First-principles data

AlInGa2As3Sb (Amm2, No. 38), (001) in-plane biaxial strain of +4.5%, no out-of-plane cell relaxation by PET-MAD-S 1.6 (machine-learned potential) => energy relative to the unstrained structure 38.49 meV atom⁻¹, average in-plane stress (tensile positive) 4.877 GPa
β-BeO, (110)-plane biaxial strain: +4.5% by optPBE-vdW => energy relative to the unstrained structure 39.31 meV atom⁻¹, average in-plane stress (tensile positive) 18.23 GPa
Al2B3N5 (R3m, No. 160), (0001)-plane biaxial strain: -1.5% by DFT-PBEsol => energy relative to the unstrained structure 7.293 meV atom⁻¹, average in-plane stress (tensile positive) -10.47 GPa
Al5C3N (P63mc, No. 186), (0001) in-plane biaxial strain of +2%, no out-of-plane cell relaxation by DFT (LDA) => energy relative to the unstrained structure 12.07 meV atom⁻¹, average in-plane stress (tensile positive) 8.646 GPa
Mo4S3SeTe4 (P3m1, No. 156), (0001)-plane biaxial strain: -1.6% by r²SCAN+rVV10 => energy relative to the unstrained structure 7.582 meV atom⁻¹, average in-plane stress (tensile positive) -3.565 GPa
FeMn3B2 (Fmm2), -1% biaxial strain in the (001) plane by PET-OMat-S (machine-learned potential) => energy relative to the unstrained structure 2.130 meV atom⁻¹, average in-plane stress (tensile positive) -3.886 GPa
tetragonal BaPbO3 (I4/mcm, No. 140), (100)-plane biaxial strain: -1% by DFT-PBEsol => energy relative to the unstrained structure 1.988 meV atom⁻¹, average in-plane stress (tensile positive) -2.078 GPa
2H delafossite CuAlO2, (11-20)-plane biaxial strain: +2% by DFT-PBEsol => energy relative to the unstrained structure 10.74 meV atom⁻¹, average in-plane stress (tensile positive) 8.927 GPa
YPdP (P63/mmc, No. 194), (0001)-plane biaxial strain: +2% by DFT-r2SCAN => energy relative to the unstrained structure 11.06 meV atom⁻¹, average in-plane stress (tensile positive) 4.921 GPa
normal spinel MgAl2O4, uniaxial [111] strain of -1.5% by DFT-r2SCAN => energy relative to the unstrained structure 2.637 meV atom⁻¹, uniaxial stress (+ tensile, − compressive) -5.655 GPa
GdScO3 (Pnma, No. 62), uniaxial [100] strain of +3% by rigid-ion Morse (force field) => energy relative to the unstrained structure 8.316 meV atom⁻¹, uniaxial stress (+ tensile, − compressive) 6.958 GPa
chalcostibite CuSbS2, (001)-plane biaxial strain: -2.4% by WC => energy relative to the unstrained structure 7.708 meV atom⁻¹, average in-plane stress (tensile positive) -2.600 GPa
CO2 (C2, No. 5), (001) in-plane biaxial strain of -3%, no out-of-plane cell relaxation by SevenNet-l3i5 (machine-learned potential) => energy relative to the unstrained structure 18.05 meV atom⁻¹, average in-plane stress (tensile positive) -10.74 GPa
Mg5S3SeTe (Imm2), +6.75% shear strain between [100] and [010] by DFT-PBEsol => energy relative to the unstrained structure 3.825 meV atom⁻¹, tangential stress 0.726 GPa
β-cristobalite SiO2 (I-42d), +4.5% shear strain between [110] and [001] by DFT-PBEsol => energy relative to the unstrained structure 2.164 meV atom⁻¹, tangential stress 1.044 GPa
CdI2-type SiS2, (0001)-plane biaxial strain: +3% by rVV10 => energy relative to the unstrained structure 21.67 meV atom⁻¹, average in-plane stress (tensile positive) 5.868 GPa